Computed values

formula, theory, remark, result, lab value
TiNiSn(110) grown on AlInAs₂(100) [zincblende (110)], r²SCAN+rVV10 with HSE06 band edges, -, valence offset (film less substrate) 0.67 eV; conduction offset (film less substrate) -0.14 eV, -
Fm-3m MgO(100) on F-43m YNiSb(100), r²SCAN+rVV10, -, work of separation 0.80 J/m²; shortest distance across 1.99 Å; interface dipole -1.38 eV, -
Amm2 BaTiO3(010) on Fd-3m Gd2Ti2O7(110), r²SCAN+rVV10 with HSE06 band edges, 4f levels left out, valence offset (film less substrate) 0.20 eV; conduction offset (film less substrate) -0.78 eV, -
Mo₂GaC(0001) covered by NiSb(10-10), r²SCAN+rVV10, -, work of separation 2.92 J/m²; shortest distance across 2.69 Å; contact potential 0.00 eV, -
BaSrTi₂O₆(100) [perovskite (110)] covered by TaB₂(0001), r²SCAN+rVV10, -, shortest distance across 2.14 Å; interface dipole 1.10 eV, -
Fd-3m Ge(110) on F-43m GaAs(110), DFT-HSE06, -, valence offset (film less substrate) 0.60 eV, the interface of Ge with GaAs: valence band offset 0.56 eV (Ge's edge is the higher)
Fd-3m Pd13Te3(100) on Fm-3m LiF(100), r²SCAN+rVV10, -, shortest distance across 2.51 Å; interface dipole 0.98 eV, -
Nb(110) on an Al-terminated Ti₃AlC₂(0001) substrate, r²SCAN+rVV10, -, work of separation 3.89 J/m²; work of adhesion (at most twice the metal's surface energy) 3.89 J/m²; contact angle 55 degrees; spacing 2.27 Å, -